Simulation summary

- CoCu5 (space group P2/m), on the lattice of AlCu5: PBEsol+DMFT calculated bandgap energy 0.0 eV
- GaInAl₂N₄ (space group #12): DFT (PBEsol) incompressibility 226 GPa
- Fe₂CoPd (space group #65): DFT (r2SCAN) D(E) averaged from about 0.2 eV below to about 0.2 eV above E_F 0.540 states/eV per atom, electron spin polarization in an energy window around E_F -54.67 %, largest single-site spin moment (m_max) 3.058 μ_B
- Co₃Al₂B₂ (space group #65): DFT (LDA) (remark: doubtful: it includes the strain energy of another functional's geometry) E_f -0.5 eV/atom
- Cd2HfTiO6 (space group R3), +3% uniaxial strain along [0001]: DFT (PBEsol) E_strain 4.767 meV per atom, uniaxial stress (tension positive) 4.385 GPa
- Ru5Ni2Si2Ge2 (space group P3m1): MACE-MPA-0 (machine-learned potential) incompressibility 221 GPa
- CuC2N3 (space group Cmcm): HSE06+D3 atomic volume 15 Å3/atom
- CdCr₂TiO₆ (space group #146): DFT (r2SCAN) incompressibility 204 GPa